{"compound": "HfZrO4", "space_group": "Pmmn", "method": "WC", "computed minimum direct band gap [eV]": 4.161}
{"compound": "L12 PtNi3", "space_group": "Pm-3m", "method": "GGA-PBE", "mean atomic volume [Å3/atom]": 12}
{"compound": "SrHfCu2Sb4", "space_group": "P4mm", "system": "at 6 GPa", "method": "rSCAN", "density of states N(E) averaged over approximately EF ± 0.2 eV [states/eV per atom]": 0.331}
{"compound": "indium gallium zinc oxide", "space_group": "Imma", "system": "starting from Imma polymorph 1", "method": "GGA-PBEsol", "lattice constant a [Å]": 6.048, "lattice constant b [Å]": 6.187, "lattice parameter c [Å]": 8.656, "crystallographic density Dx [g/cc]": 6.437, "⟨dNN⟩ [Å]": 2.022, "shortest interatomic distance involving Ga [Å]": 1.995, "measured": "InGaZnO4 (R-3m): density = 6.1 g/cm³ (single crystal, epitaxial film, X-ray reflectivity)"}